[B2GP-PLYP-D3(BJ)//ωB97X-D3(BJ)] gaseous Co(MeCp)(CO)⁺, quartet, cation of: carbonyl(methylcyclopentadienyl)cobalt (remark: the doublet is spin-contaminated, so the true gap may differ much; a ground state's spin is unsure): doublet–quartet electronic energy gap (ED − EQ) = -0.31 eV
[rev-vdW-DF2//r²SCAN+rVV10] clean (0001) facet of Ru, reaction Hthd → thd* + H* (by O-H scission; Hthd = 2,2,6,6-tetramethyl-3,5-heptanedione (enol)), in-plane cell area 1.57 nm² (remark: r2SCAN+rVV10 missed its lab check on barriers): surface reaction barrier starting from the adsorbed state = 0.70 eV, apparent barrier (transition state vs. separated reactants) = -1.19 eV
[r²SCAN] low-density amorphous InGaZnO4 (5.24 g/cm³), 11 O atoms (those within 4 Å of the defect) at an O vacancy (charge +2; the missing O was bonded to 1 In and 2 Ga; nearest metals Ga at 1.9 Å, Ga at 2.2 Å, In at 2.7 Å, Ga at 3.2 Å and Zn at 3.5 Å) (remark: not checked against measurements; a learned potential made the glass; without the cell's charged background, about 0.2 eV higher per unit of positive charge): initial-state ⟨EB(defect) − EB(no defect)⟩ for the O 1s level of the same atoms = 0.21 eV
[rev-vdW-DF2] Ir(CO) adsorbed on Ir(111) precovered with 5.8 CO per nm², 1.03 nm² cell: Bader net charge Q_ads = 0.02 e, ΔΦ_ads = -0.01 eV, ω_max of the adsorbate (harmonic) = 1968 1/cm
[LC-ωPBE-D3(BJ)/SMD//B3LYP-D4] Si–N bond cleavage by H2O, aided by H2PO4⁻(aq), in the SiF3-NHSiH3 cluster model of silicon nitride, microsolvated by 3 extra waters, 1 mol/L etchant, associative route (remark: this method missed its lab check): ΔG(INT7) vs. separated reactants (adduct, 25 °C) = -38.2 kJ mol⁻¹, Gibbs energy of the eighth transition state relative to the separated reactants (Si-N breaks, 25 °C) = -11.0 kJ/mol, Gibbs free energy of the product complex relative to the separated reactants at 25 °C = -49.4 kJ mol⁻¹
[r²SCAN with semicore states] amorphous In-Ga-Zn-O (In:Ga:Zn = 3:1:1), In atom (bonded to 6 O at 2.14 to 2.50 Å), non-defective cell, melt-quench realization 1 (remark: such values missed their lab check, which had only other elements; a learned potential made the glass; the sign means little, as η is near 1): QCC C_Q for In-115 = 232 MHz
[HSE06-D3(BJ)//r²SCAN+rVV10 with a ωB97M-V cluster correction] Ge(111):H (1 H per top Ge), etch step (*Ge)3GeH + HF(g) → (*Ge)3GeF + H2(g) (HF replacing H), A_cell = 1.25 nm² (remark: not checked against measurements): adsorption energy of the pre-reaction complex (negative if exothermic) = -0.11 eV, ΔE (separated reactants → separated products) = -0.31 eV, energy of reaction from infinitely separated reactants to surface-bound products prior to desorption = -0.37 eV, energy required to desorb the volatile reaction product = 0.06 eV
[HSE06 on r²SCAN geometries] a-InGaO (In:Ga = 1:1), O atom (bonded to 2 In and 1 Ga; 2.37 Å from the defect) at an O vacancy holding one H (charge +1; as H on metal; the missing O was bonded to 4 In; nearest metals In at 2.2 Å, In at 2.3 Å, In at 2.4 Å, In at 2.5 Å and In at 3.7 Å) (remark: such values missed their lab check; a learned potential made the glass): ¹⁷O NMR quadrupolar coupling parameter C_Q = 5.22 MHz